[r²SCAN with HSE06 band edges] HfZrO4 (space group P-1), interstitial Ta, an ordered alloy (remark: a lower state may be missing; an unsure finite-size correction): zero-phonon line energy E_ZPL for capture of a hole by the defect with charge +3 = 2.95 eV, relaxation energy for hole capture in charge state +3 = 0.73 eV, mean phonon energy ħω for hole capture at q = +3 = 69 meV, lower bound to the Huang-Rhys S factor for hole capture at a centre in charge state +3 = 10.7, classical barrier for nonradiative hole capture in charge state +3 = 1.67 eV, 300 K emission peak width (FWHM) for capture of a VBM hole by the +3 charge state = 0.57 eV